TlSrLaBr₆ (P-31c, #163) was studied in r²SCAN+rVV10, where its Br 4p electron count per atom (filled states) equals 5.5 and its centroid of the occupied Br 4p PDOS (E_VBM = 0) equals -1.62 eV.
Within r²SCAN+rVV10, RaPb₂S₃ (Immm, #71) is found to have a Pb 6s electron count per atom (filled states) of 2.0, a centroid of the occupied Pb 6s PDOS (E_VBM = 0) of -6.99 eV, a Pb 6p electron count per atom (filled states) of 1.6, a S 3p electron count per atom (filled states) of 4.9 and a centroid of the occupied S 3p PDOS (E_VBM = 0) of -1.84 eV.